Simulation summary

With r2SCAN meta-GGA, we obtain for FeCuTeS (P3m1) a magnetic moment of 0.0 μB per atom.

With r2SCAN meta-GGA, we obtain for PdB (C2/m) a magnetic moment of 0.0 μB per atom.

With r2SCAN meta-GGA, we obtain for GaAgAu₂ (P6₃/mmc) a magnetic moment of 0.0 μB per atom.

With r2SCAN meta-GGA, we obtain for RbN (P6̄2m) a magnetic moment of 0.2 μB per atom.

Calculations on MnBaO₂ (C2/c) with r2SCAN meta-GGA yield a magnetic moment of 0.0 μB per atom.

Calculations on GaMn₂B₂ (Cmmm) with r2SCAN meta-GGA yield a magnetic moment of 0.0 μB per atom.

Calculations on YFe2IrB2 (R-3m) with r2SCAN meta-GGA yield a magnetic moment of 0.0 μB per atom.

With r2SCAN meta-GGA, we obtain for Ga₄Fe₉Sc₂Si₂ (R3̄m) a magnetic moment of 0.4 μB per atom.